DFT results

Q: What does DFT-r2SCAN give for LiPbCl3 (R3c)?
A: The calculated energy gap is 4.45 eV.

Q: What does DFT-r2SCAN give for Y3Pd4Cu4Sb4 (P-43m)?
A: The calculated energy gap is 0.00 eV.

Q: What does DFT-PBEsol give for Th2SnO2 (I4/mmm)?
A: The calculated energy gap is 0.00 eV.

Q: What does DFT-r2SCAN give for Nb3B5 (P-62m)?
A: The calculated energy gap is 0.00 eV.

Task: estimate the DFT-HSE06 result for M'-LuTaO4 (P2/c).
Answer: calculated energy gap 5.75 eV

Q: What does DD-RSH-CAM with spin-orbit coupling give for ZnIBr3 (Fddd)?
A: The calculated energy gap is 3.24 eV.

Task: estimate the DFT-HSE06 result for AgPbSeI (P3m1).
Answer: calculated energy gap 1.68 eV

Task: estimate the DFT-HSE06 result for Ge3Te2Br2 (R-3m).
Answer: calculated energy gap 1.25 eV

Task: estimate the G0W0 with spin-orbit coupling result for ScTeI (F-43m).
Answer: calculated energy gap 2.08 eV

Task: estimate the DFT-PBE result for Ba2NbSbO6 (R3).
Answer: calculated energy gap 2.32 eV

Q: What does DFT (LDA) give for NaPbBi (P-6m2)?
A: The calculated energy gap is 0.00 eV.

Task: estimate the r2SCAN+rVV10 result for InP3 (R-3m).
Answer: calculated energy gap 0.00 eV

Q: What does GW (G0W0@r2SCAN) give for Sr4SiI4 (C2/m) (start: r²SCAN)?
A: The calculated energy gap is 1.44 eV.

Q: What does DFT-HSE06 give for Hg2SiSBr3 (P-1)?
A: The calculated energy gap is 2.38 eV.

Task: estimate the DFT-HSE06 result for KB2F7 (Pc).
Answer: calculated energy gap 10.76 eV

Task: estimate the DFT-HSE06 result for RbVB2O6 (Pmn21).
Answer: calculated energy gap 3.92 eV

Q: What does DD-r2SCANH with spin-orbit coupling give for Sr2SiSeS3 (P21)?
A: The calculated energy gap is 4.90 eV.

Task: estimate the DFT-r2SCAN result for ScTcC2 (P63/mmc).
Answer: calculated energy gap 0.00 eV

Q: What does DFT-HSE06 give for Sr2CuO2Cl (R-3m)?
A: The calculated energy gap is 4.19 eV.

Task: estimate the DFT-HSE06 result for RbCaRhH6 (F-43m).
Answer: calculated energy gap 4.25 eV

Q: What does DFT-r2SCAN give for Rb4WRe2O12 (I-42d)?
A: The calculated energy gap is 3.97 eV.

Task: estimate the DFT-r2SCAN result for Ca2MnZnSb2F2 (R3m).
Answer: calculated energy gap 0.79 eV

Task: estimate the DFT-HSE06 result for KCe(BO3)(TeO3) (R3).
Answer: calculated energy gap 3.27 eV

Task: estimate the DFT-HSE06 result for Li4HgSb2 (R-3m).
Answer: calculated energy gap 0.00 eV